DFT results

Task: estimate the r2SCAN meta-GGA result for HfPt5Zn2 (I4/mmm, #139).
Answer: modulus of the zinc nuclear quadrupole coupling e²Qq/h 5.18 MHz and maximum zinc nuclear quadrupole resonance (NQR) frequency 1.56 MHz

Task: estimate the r2SCAN meta-GGA result for Ti12Ga3Sn (Pmmm, #47).
Answer: average Bader volume of Ti 14.1 Å³, average Bader volume of Ga 23.6 Å³ and average Bader volume of Sn 27.7 Å³

Task: estimate the r2SCAN+rVV10 result for C6H6N2S (P21/c, #14).
Answer: formation energy relative to the convex hull 187 meV atom⁻¹, cohesive energy E_c 4.89 eV atom⁻¹ and density 1.49 g/cm3

Task: estimate the r2SCAN meta-GGA result for CrMnRu4 (Amm2).
Answer: shear modulus G 126 GPa, Young's modulus (Y) 319 GPa, Poisson ratio (ν) 0.27, density 10.6 g/cm3, K 229 GPa and universal anisotropic index 0.11

Task: estimate the HSE06 hybrid DFT result for SrCaIrO6 (P-31c, #163).
Answer: calculated energy gap 0.0 eV

Task: estimate the r2SCAN meta-GGA result for rubidium hyperoxide (Immm, #71).
Answer: density-of-states mass of conduction electrons 2.0 m_0, effective density of states in the conduction band at 300 K 7e+19 per cm³, energy offset to the CBM of the other spin channel 3.90 eV, m_h* 3.9 m_0, effective hole mass for density of states calculations 3.0 m_0 and effective density of states for holes at T = 300 K 1.3e+20 per cm³

Task: estimate the r2SCAN meta-GGA result for Ni2Ge3S3 (R-3, #148).
Answer: density of states at the Fermi level 0.41 per eV per atom

Task: estimate the r2SCAN+rVV10 result for Fr2TeCl4 (I4/mmm, #139).
Answer: calculated energy gap 2.5 eV